Within GFN1-xTB (tight binding), monoclinic Al3Ga3NP3As2 [No. 6] is found to have a bulk modulus K of 68 GPa. Within r²SCAN+SOC, the (11-20) face of trigonal Cs2KI3 [No. 164] (film 7.9 angstroms in thickness) (remark: doubtful: it includes the strain energy of another functional's geometry) is found to have a surface energy σ of 0.17 J m-2. cubic Ta6GaSb [No. 200] was studied in OFR2, where its DOS near EF (about ±0.4 eV) equals 0.971 states/eV per atom. The (100) surface of SrRhCoSi2 [I-4m2] (8.0 Å film) was studied in PET-OMat-S (machine-learned potential), where its surface energy σ equals 1.31 J m-2. Within PBEsol, a (101)-oriented slab of IrAuSn4 (around 11 Å thick, {111} surface in the parent cubic setting, substitutional Pb on the outermost Sn sites) is found to have a theoretical band-gap energy of 0.00 eV. Within r2SCAN, a Cl_Br center (15-fold site) in hexagonal Sr7H12Br2 [No. 174] (1/6 substitution) is found to have a unit cell dimension a of 10.03 Å, a c lattice constant of 3.995 Å, an average distance from the dopant site to its 15 nearest neighbors of 3.249 Å and an atomic volume change ΔΩ/Ω0 of -0.519 %. Within r2SCAN, a neutral Co vacancy (next to 10 Co and 2 Cu) in Co8Cu [I4/mmm] (27-atom cell) is found to have a DOS near EF (about ±0.4 eV) of 0.765 states/eV per atom, a spin polarization near EF of -66.36 %, a cell spin magnetic moment of 42.12 μ_B and a highest spin magnetic moment among all atomic sites of 1.988 μ_B. A (100)-oriented slab of Ba3AuAg3 (film thickness ~11 Å, plane indexed on the ordered lattice, Cu replacing the outermost Ag atoms) was studied in HSE06, where its theoretical band-gap energy equals 0.00 eV.